{"formula": "carbon ditelluride", "sg": "P4₂/mnm", "xc": "HSE06+D3(BJ)", "calculated minimum direct band gap [eV]": 2.094}
{"formula": "ilmenite-type magnesium metastannate", "xc": "DD-RSH-CAM", "calculated minimum direct band gap [eV]": 6.017}
{"formula": "CH₄N₂Se", "sg": "P2₁/c", "case": "using the CH₄N₂S cell parameters", "xc": "rVV10", "calculated minimum direct band gap [eV]": 3.388}
{"formula": "Cu1 O8 V3", "sg": "C2/m", "xc": "HSE06", "remark": "doubtful", "calculated minimum direct band gap [eV]": 2.618, "largest atomic spin magnetic moment [Bohr magnetons]": 0.958}
{"formula": "As2 Ba3 Bi1 Na3", "sg": "P6̄2m", "case": "at 3 gigapascals", "xc": "GW (G0W0@HSE06)", "calculated minimum direct band gap [eV]": 1.677}
{"formula": "CHCl3", "sg": "P63", "case": "at 3 GPa", "xc": "DD-r2SCANH", "calculated minimum direct band gap [eV]": 8.457}
{"formula": "Pb4SnSe5", "sg": "R-3m", "xc": "HSE06", "calculated minimum direct band gap [eV]": 0.521}
{"formula": "Br6 Cs1 I3 Rb2", "sg": "C2/m", "xc": "PBEsol", "calculated minimum direct band gap [eV]": 1.788}